O vacancy–Al complex (2 Al in place of 2 neighbouring Hf) near the interface between monoclinic HfO2(001) and amorphous SiO2, 0.2 Å into the monoclinic HfO2 from interface 1 | DFT (r2SCAN) (remark: one site in one model; a nearby site is lower; a lower state of another sort isn't counted; the same calculation in HSE06 missed its lab check) | trap level Et(+1/0) above EV of monoclinic HfO2 0.45 eV | trap level Et(0/-1) above EV of monoclinic HfO2 3.22 eV